DFT results

We ran r2SCAN+rVV10//rev-vdW-DF2 on the reaction CH2C(C)C(C)CH2O* + O* → CH2C(C)C(C)CHO* + OH* on the Ru(0001) surface (remark: not checked against measurements) and found that its reaction energy with each species adsorbed separately is 0.44 eV.

We ran RPBE//rev-vdW-DF2 on breakdown of Co(CH2CHCH2)(CO) already adsorbed on Co/Si-terminated CoSi(100) into Co(CO)* and CH2CHCH2* (remark: this method puts whole depositions too far uphill) and found that its reaction energy with each species adsorbed separately is 0.25 eV.

When the reaction GeH2* → GeH* + H* (decomposition of an adsorbed fragment; the group's H moves to a surface Si atom that is two bonds from its site) bridging the two atoms of one dimer (Si and Si) on otherwise clean Si(001)-2×1 (2.36 nm² cell) is calculated with HSE06-D3(BJ)//r2SCAN+rVV10 (remark: not checked against measurements; the path was followed in a higher electronic state), the energy of reaction is -0.27 eV.

When SiCl3N(CH3)2* dissociation to N(CH3)2* + SiCl3* on Si-terminated TiSi2 (C54) (111) is calculated with RPBE//rev-vdW-DF2 (remark: not checked against measurements), the reaction energy with each species adsorbed separately is -0.13 eV.

We ran r2SCAN+rVV10//rev-vdW-DF2 on SiBr2I(a) → SiBr2(a) + I(a) on the Si-terminated (112) face of the tetragonal polymorph of MoSi2 (remark: not checked against measurements) and found that its reaction energy with each species adsorbed separately is -0.49 eV.

We ran r2SCAN+rVV10//rev-vdW-DF2 on the reaction CH3NC(CH3)NCH2* → CH3NC(CH3)NCH* + H* on Al/Rh-terminated RhAl(110) (remark: not checked against measurements) and found that its reaction energy with each species adsorbed separately is 0.07 eV.

We ran rev-vdW-DF2 on the reaction Me-amd* → CH3NC(CH3)NCH2* + H* on Al/Sc-terminated Al3Sc(111) (Me-amd: N,N'-dimethylacetamidinate) (remark: not checked against measurements) and found that its reaction energy with each species adsorbed separately is -0.08 eV.

We ran HSE06-D3(BJ)//r2SCAN+rVV10 on the reaction N-H* + SiH3(NSi2H6) → N-SiH2(NSi2H6)* + H2 on amorphous Si3N4 with 4.3 NH2 and 4.3 NH per nm² (1.16 nm² cell) (remark: not checked against measurements; its edge-sharing tetrahedra may be unusually reactive; one patch of a glass that a learned potential made; the slab has a lower form) and found that its ΔE, separated reactants → adsorbed products is -1.19 eV, its reaction energy including product desorption, relative to the separated reactants is -1.08 eV and its by-product desorption energy is 0.11 eV.

We ran optB88-vdW//rev-vdW-DF2 on the reaction AlBr2I* → AlBr2* + I* on Al-terminated Al3Ta(110) (remark: this method puts whole depositions too far uphill) and found that its reaction energy with each species adsorbed separately is 0.28 eV.

We ran RPBE//rev-vdW-DF2 on the reaction CH3C(O)2CHC(CH)O* → CH3C(O)2CHC(C)O* + H* on Mo(110) (remark: not checked against measurements) and found that its reaction energy with each species adsorbed separately is -0.28 eV.

We ran optB88-vdW//rev-vdW-DF2 on the conversion of surface-bound IrF5 and AlH3F into surface-bound IrHF5 and AlH2F on Ir(111) (remark: this method puts whole depositions too far uphill; a bond is so stretched that an adsorbate may be little more than its pieces) and found that its reaction energy with each species adsorbed separately is 0.61 eV.

We ran r2SCAN+rVV10//rev-vdW-DF2 on the reaction AlF3* → AlF2* + F* on Al/Co-terminated CoAl(110) (remark: this method puts whole depositions too far uphill; the slab's lower magnetic state isn't used) and found that its reaction energy with each species adsorbed separately is 0.49 eV.

When the reaction HCl* → Cl* + H* on Si-terminated CoSi2(111) precovered with 2.0 Co(Cp) per nm² (1.49 nm² cell) is calculated with RPBE//rev-vdW-DF2 (remark: not checked against measurements), the reaction energy with each species adsorbed separately is -0.90 eV.

We ran r2SCAN+rVV10//rev-vdW-DF2 on the reaction Ni(CH2CHCH2)* + H* → Ni* + CH3CHCH2* on Ni-terminated δ-Ni2Si(100) (axes b < a < c) (remark: this method puts whole depositions too far uphill) and found that its reaction energy with each species adsorbed separately is 0.00 eV.

We ran r2SCAN+rVV10//rev-vdW-DF2 on splitting of chemisorbed CH2CC into adsorbed CHCC and a hydrogen adatom on Al-terminated RuAl(100) (remark: not checked against measurements) and found that its reaction energy with each species adsorbed separately is 0.53 eV.

We ran r2SCAN+rVV10//rev-vdW-DF2 on the surface step CH3CCCCH2(ads) → CH2CCCCH2(ads) + H(ads) on CsCl-structured RuSi(110) with mixed Ru/Si termination (remark: not checked against measurements) and found that its reaction energy with each species adsorbed separately is 0.28 eV.

We ran RPBE//rev-vdW-DF2 on the surface reaction Hf(N(CH3)2)_ads → Hf_ads + N(CH3)2_ads on Hf/N-terminated HfN(100) (remark: this method puts whole depositions too far uphill; the program warned about an electronic state) and found that its reaction energy with each species adsorbed separately is 0.63 eV.

When the reaction RuCpEt(CO)2 → Ru(C5H5)Et(CO)* + CO (RuCpEt(CO)2 = dicarbonyl(cyclopentadienyl)(ethyl)ruthenium) at a full inhibitor layer of (dimethylamino)trimethylsilane (bound by SiMe3(NMe2) + H* → SiC3H9* + C2H7N; 0.7 per nm²) on methylated amorphous SiO2 (a model of SiOCH), with 2.8 Si-CH3 and 1.4 OH per nm² (1.45 nm² cell) is calculated with optB88-vdW//r2SCAN+rVV10 (remark: not checked against measurements; one patch of a glass that a learned potential made; the separated products may be too high; the slab may have a lower form), the reaction energy including product desorption, relative to the separated reactants is 1.52 eV.

We ran HSE06-D3(BJ)//r2SCAN+rVV10 on the reaction SiH3Me → SiH2Me* + H* (opening one of the surface's Si-Ge bonds; SiH3Me = methylsilane) on H/Si0.5Ge0.5(100)-(2×1) (two H per dimer, one on each atom) (1.22 nm² cell) (remark: not checked against measurements; one random arrangement of the alloy) and found that its ΔE, separated reactants → adsorbed products is -0.42 eV.

When the reaction CCHCHCO* + O* → CCCHCO* + OH* on W(110) is calculated with RPBE//rev-vdW-DF2 (remark: not checked against measurements), the reaction energy with each species adsorbed separately is 1.29 eV.

When the reaction HfCp(NMe2)3 → HfCp(NMe2)3* (between the inhibitors; HfCp(NMe2)3 = (cyclopentadienyl)tris(dimethylamido)hafnium) at a full inhibitor layer of 1,3-dimethylimidazol-2-ylidene (bound by IMe + H* → C5H9N2*; 0.8 per nm²) on amorphous HfO2 with 6.7 OH per nm² (1.19 nm² cell) is calculated with HSE06-D3(BJ)//r2SCAN+rVV10 (remark: not checked against measurements; one patch of a glass that a learned potential made), the ΔE, separated reactants → adsorbed products is -1.88 eV.

When dissociation of adsorbed N(CH3)3 into adsorbed CH3N(CH2)CH3 and an adsorbed H atom on Al-terminated γ-TiAl(110) is calculated with RPBE//rev-vdW-DF2 (remark: not checked against measurements), the reaction energy with each species adsorbed separately is 0.24 eV.

When the reaction CCHCHCHC* → CHCHC* + CHC* on Si-terminated Mo3Si(110) is calculated with r2SCAN+rVV10//rev-vdW-DF2 (remark: not checked against measurements), the reaction energy with each species adsorbed separately is -0.15 eV.

When the reaction MoCp2H2 → MoH(C5H5)2* + H* (MoCp2H2 = bis(cyclopentadienyl)dihydridomolybdenum) on clean (0001) surface of cobalt (0.84 nm² cell) is calculated with optB88-vdW//r2SCAN+rVV10 (remark: not checked against measurements), the annealed-surface reaction energy, separated reactants to adsorbed products is -1.91 eV.

When the reaction CCHCHCCHO* + O* → CCHCHCCO* + OH* on the Rh(211) surface is calculated with rev-vdW-DF2 (remark: not checked against measurements), the reaction energy with each species adsorbed separately is -0.16 eV.

When the reaction Mo(NH2)F4* → Mo(HF)(NH)F3* on Mo/N-terminated β-Mo2N(001) is calculated with r2SCAN+rVV10//rev-vdW-DF2 (remark: this method puts whole depositions too far uphill; may include the slab's own magnetism), the reaction energy with each species adsorbed separately is 1.46 eV.

When the reaction SiPh(OMe)3 → SiPh(OMe)2* + OMe* (SiPh(OMe)3 = trimethoxy(phenyl)silane) on bare TiN(100) (1.16 nm² cell) is calculated with rev-vdW-DF2//r2SCAN+rVV10 (remark: not checked against measurements), the ΔE, separated reactants → adsorbed products is -1.55 eV.

When the reaction Rh(C2H4)2(Cp)* → Rh(C2H4)2* + (Cp)* on Si-terminated MnP-type RhSi(011) (axes b < a < c) is calculated with rev-vdW-DF2 (remark: this method puts whole depositions too far uphill), the reaction energy with each species adsorbed separately is -1.70 eV.

When the reaction [C4H7O2]* + MoCl5 → Cl* + [C4H7O2]MoCl4* at a full inhibitor layer of butanoic acid (bound by nPrCOOH + OH* → C4H7O2* + H2O; 4.5 per nm²) on amorphous Al2O3 with 7.2 OH per nm² (1.11 nm² cell) is calculated with optB88-vdW//r2SCAN+rVV10 (remark: not checked against measurements; in the adsorbed product the ligand only bridges to the surface; one patch of a glass that a learned potential made; the slab has a lower form), the ΔE, separated reactants → adsorbed products is -0.83 eV.

When the reaction cyclo[CH2CH2CHCHCH]* → CpH* + H* on Al-terminated θ-CuAl2(001) is calculated with RPBE//rev-vdW-DF2 (remark: not checked against measurements), the reaction energy with each species adsorbed separately is 0.38 eV.

We ran PBE0-D3(BJ) on r2SCAN+rVV10 geometries on the reaction Si-CH3 + H2O → Si-OH + CH4 of one molecule with one Si-CH3 bond in a-SiC:H with 42 at.% H (modeled as Si40C44H60) (at one 1.89 Å bond picked as typical, with the attacked Si bonded to 4 C, and the leaving C to 3 H and 1 Si at angles of 104°, 109° and 122° to the bond) (remark: the same calculation in r2SCAN+rVV10 missed its lab check on reaction energies; the glass is a bond-switching model) and found that its ΔEr (free gas + empty glass → reacted glass + free gaseous byproduct, < 0 if favorable) is -1.19 eV.

When Ta(NH3)Br_ads → Ta(HBr)(NH2)_ads on TaN(10-11) (ε phase, N surface termination) is calculated with optB88-vdW//rev-vdW-DF2 (remark: this method puts whole depositions too far uphill), the reaction energy with each species adsorbed separately is 1.49 eV.